Computed values

vdW-DF2 gives AsB₄NP₂ (space group Pmm2) a conduction-band effective mass of 0.39 mₑ.
r2SCAN meta-GGA gives AlAsPSc (space group Cc) a conduction-band effective mass of 1.50 mₑ.
GGA-PBEsol gives O₃Sr₂Zn (space group Imm2) a conduction-band effective mass of 0.39 mₑ.
GGA-PBEsol gives SnZrSi2O7 (space group C2) a conduction-band effective mass of 1.26 mₑ.
GGA-PBEsol predicts that Ag₂PbSiTe₄ (space group I-42m) (remark: doubtful: the gap is so narrow that the bands may be inverted) has a conduction-band effective mass of 0.84 mₑ.
GGA-PBEsol predicts that Hf₃N₄Se₂Zr (space group Cm) has a conduction-band effective mass of 0.42 mₑ.
r2SCAN meta-GGA gives F₆SrTh (space group Fm-3m) a conduction-band effective mass of 0.67 mₑ.
DFT-LDA gives Ca2CdZnO4 (space group I-42m) a conduction-band effective mass of 0.30 mₑ.
TM predicts that Al₂LiNaO₄ (space group R-3m) (periodic 1/1 multilayer) has a conduction-band effective mass of 0.51 mₑ.
vdW-DF2 predicts that BaO₈PdV₂ (space group P-3) has a conduction-band effective mass of 3.60 mₑ.
GGA-PBEsol predicts that BaSrTe₂ (space group R3m) has a conduction-band effective mass of 0.46 mₑ.
r2SCAN meta-GGA gives LiNaS (space group P4₂/mmc) a conduction-band effective mass of 0.35 mₑ.
r2SCAN meta-GGA predicts that Br₂ClCs₂IPb (space group I4mm) has a conduction-band effective mass of 0.29 mₑ.
v2-sregTM gives O₄SrTe (space group P2/c) a conduction-band effective mass of 0.50 mₑ.
r2SCAN meta-GGA gives MgS₃Sr₂ (space group P-3m1) a conduction-band effective mass of 0.44 mₑ.
r2SCAN+D3(BJ) predicts that CaO₈Re₂ (space group P-3m1) has a conduction-band effective mass of 1.84 mₑ.
r2SCAN meta-GGA predicts that Br₅Cs₂ITi (space group I4mm) (remark: doubtful) has a conduction-band effective mass of 2.29 mₑ.
GGA-PBEsol gives Al₄CO₄ (space group I-4) a conduction-band effective mass of 0.35 mₑ.
MGGAC predicts that Ge₂HfO₈Zr (space group I-4m2) has a conduction-band effective mass of 0.56 mₑ.
HSE06 hybrid DFT predicts that YTi2TaO8 (space group I-4m2) has a conduction-band effective mass of 1.08 mₑ.
r2SCAN meta-GGA gives CaSn2S3 (space group P-3m1) a conduction-band effective mass of 0.24 mₑ.
r2SCAN meta-GGA predicts that CrSnO4 (space group P213) (remark: doubtful) has a conduction-band effective mass of 6.44 mₑ.
r2SCAN meta-GGA gives La2Ga2O2Se3S (space group Pmc21) a conduction-band effective mass of 0.81 mₑ.
rVV10 predicts that TiP2O6F2 (space group P-3m1) (remark: doubtful) has a conduction-band effective mass of 1.41 mₑ.
r2SCAN+rVV10 predicts that SSeTe₂Zr₂ (space group R3m) has a conduction-band effective mass of 1.02 mₑ.
GGA-PBEsol gives CaIO₆RbSr (space group R3) a conduction-band effective mass of 0.60 mₑ.
r2SCAN meta-GGA gives CdH₅KNa₂ (space group Immm) a conduction-band effective mass of 0.39 mₑ.
GGA-PBEsol gives Zn5S4Te (space group I-4) a conduction-band effective mass of 0.14 mₑ.
GGA-PBEsol gives Ga₂S₂Se₂Zn (space group C2) a conduction-band effective mass of 0.16 mₑ.
SG4 gives BaCl₄F₄Sr₃ (space group I4mm) a conduction-band effective mass of 0.49 mₑ.
DFT-LDA predicts that Ag₂S₃Ti (space group Cc) has a conduction-band effective mass of 1.01 mₑ.
r2SCAN+D3(BJ)-ATM predicts that Al₃Cl₄O₄V (space group Fmm2) (remark: doubtful) has a conduction-band effective mass of 6.48 mₑ.